{"compound": "ZnCd2S2Te", "space_group": "P3m1, #156", "system": "(11-20) facet, thickness t = 8.3 Å", "method": "HSE06", "IP [eV]": 5.9}
{"compound": "Ga2GeTe", "space_group": "I-42d", "system": "(110) surface, 16.8 Å film", "method": "r2SCAN", "IP [eV]": 4.8}
{"compound": "K2HgTe2", "space_group": "C2/m", "system": "(010) surface, 7.0 Å film", "method": "PBEsol", "IP [eV]": 4.9}
{"compound": "VLiSe2", "space_group": "R3m, #160", "system": "(11-20) facet, thickness t = 13.4 Å", "method": "PBEsol", "IP [eV]": 4.6}